Calculated properties

Q: What does r2SCAN meta-GGA give for orthorhombic perovskite yttrium cobaltite?
A: The Co–O nearest-neighbor distance is 1.91 Å and the Y–O nearest-neighbor distance is 2.22 Å.

Task: estimate the r²SCAN+rVV10 result for C8H7CoN3O2S2 [P-1].
Answer: C–H nearest-neighbor distance 1.08 Å, C–N nearest-neighbor distance 1.17 Å, C–O nearest-neighbor distance 1.33 Å, O–N nearest-neighbor distance 1.34 Å, C–S nearest-neighbor distance 1.63 Å and Co–N nearest-neighbor distance 1.98 Å

Task: estimate the r2SCAN meta-GGA result for Rh3Te4 [C2/m].
Answer: Rh–Te nearest-neighbor distance 2.61 Å

Task: estimate the r²SCAN+rVV10 result for TaPNCl7 [P21/c].
Answer: P–N nearest-neighbor distance 1.55 Å, Ta–N nearest-neighbor distance 1.86 Å, P–Cl nearest-neighbor distance 1.97 Å and Ta–Cl nearest-neighbor distance 2.30 Å

Q: What does r²SCAN+rVV10 give for Cu2PtCl6 [R-3]?
A: The Cu–Cl nearest-neighbor distance is 2.21 Å and the Pt–Cl nearest-neighbor distance is 2.36 Å.

Q: What does r²SCAN+rVV10 give for AgPuCl4 [C2/m]?
A: The Pu–Cl nearest-neighbor distance is 2.68 Å and the Ag–Cl nearest-neighbor distance is 2.74 Å.

Q: What does r²SCAN+rVV10 give for Nb3SBr4Cl3 [P3m1]?
A: The Nb–S nearest-neighbor distance is 2.39 Å, the Nb–Cl nearest-neighbor distance is 2.42 Å and the Nb–Br nearest-neighbor distance is 2.68 Å.

Q: What does r²SCAN+rVV10 give for YSe3 [Cmcm]?
A: The Se–Se nearest-neighbor distance is 2.75 Å and the Y–Se nearest-neighbor distance is 2.88 Å.

Task: estimate the r²SCAN+rVV10 result for La2CoC [Immm].
Answer: Co–C nearest-neighbor distance 1.81 Å and La–C nearest-neighbor distance 2.59 Å

Task: estimate the r2SCAN meta-GGA result for Ti4O5 [I4/m].
Answer: Ti–O nearest-neighbor distance 2.00 Å

Task: estimate the r2SCAN meta-GGA result for Cu2Al2SeS3 [C2].
Answer: Al–S nearest-neighbor distance 2.27 Å, Cu–S nearest-neighbor distance 2.30 Å and Al–Se nearest-neighbor distance 2.38 Å

Q: What does r²SCAN+rVV10 give for PoS [P1]?
A: The S–S nearest-neighbor distance is 2.08 Å and the Po–S nearest-neighbor distance is 2.64 Å.

Q: What does r²SCAN+U give for Sc2VO5 [P1]?
A: The V–O nearest-neighbor distance is 1.71 Å and the Sc–O nearest-neighbor distance is 2.04 Å.

Q: What does r²SCAN+rVV10 give for AcHBrCl [R3m]?
A: The Ac–H nearest-neighbor distance is 2.46 Å, the Ac–Cl nearest-neighbor distance is 3.02 Å and the H–Br nearest-neighbor distance is 3.17 Å.

Q: What does r2SCAN meta-GGA give for CsY(SeO4)2 [P-3m1]?
A: The Se–O nearest-neighbor distance is 1.61 Å, the Y–O nearest-neighbor distance is 2.23 Å and the Cs–O nearest-neighbor distance is 3.38 Å.

Q: What does r2SCAN meta-GGA give for BaCu8P4 [I4/m]?
A: The Cu–P nearest-neighbor distance is 2.25 Å and the Ba–P nearest-neighbor distance is 3.41 Å.

Task: estimate the r²SCAN+rVV10 result for La2BC [C2/m].
Answer: B–C nearest-neighbor distance 1.51 Å and La–C nearest-neighbor distance 2.48 Å

Q: What does r2SCAN meta-GGA give for ordered Hf0.5Zr0.5O2 [P-1]?
A: The Hf–O nearest-neighbor distance is 2.04 Å and the Zr–O nearest-neighbor distance is 2.05 Å.

Task: estimate the r²SCAN+U result for Mg2Mo3O8 [P63mc].
Answer: Mo–O nearest-neighbor distance 1.95 Å and Mg–O nearest-neighbor distance 1.96 Å

Task: estimate the r²SCAN+U result for 2H delafossite silver cobalt oxide.
Answer: Co–O nearest-neighbor distance 1.91 Å and Ag–O nearest-neighbor distance 2.10 Å

Task: estimate the r2SCAN meta-GGA result for 9R-barium ruthenate.
Answer: Ru–O nearest-neighbor distance 1.98 Å and Ba–O nearest-neighbor distance 2.89 Å

Task: estimate the r2SCAN meta-GGA result for C49 titanium disilicide.
Answer: Si–Si nearest-neighbor distance 2.38 Å and Ti–Si nearest-neighbor distance 2.58 Å

Task: estimate the r2SCAN meta-GGA result for HgBeSe2 [I-42d].
Answer: Be–Se nearest-neighbor distance 2.25 Å and Hg–Se nearest-neighbor distance 2.67 Å

Q: What does r²SCAN+rVV10 give for lutetium thiophosphate (LuPS4) [P21/c]?
A: The P–S nearest-neighbor distance is 2.00 Å and the Lu–S nearest-neighbor distance is 2.66 Å.